With r2SCAN with half a core hole, we obtain for an O atom (neighbours Ga at 1.91 Å (which has 4 O), Zn at 1.95 Å (4 O), In at 2.17 Å (5 O)) in low-density a-InGaZnO4 model with ρ = 5.24 g·cm⁻³ (quenched sample no. 1, free of defects, convolved with a 1 eV broadening function, energies calibrated on the observed peak of ZnO) (remark: not checked against measurements; a learned potential made the glass) an O K-edge absorption cross section at the 1st of 3 peaks of 1.13 Mb, a maximum cross-section σ_max of O K-edge absorption peak 2 of 3 of 0.87 Mb and an absolute height of the 3rd of 3 oxygen K-edge absorption peaks of 0.73 Mb.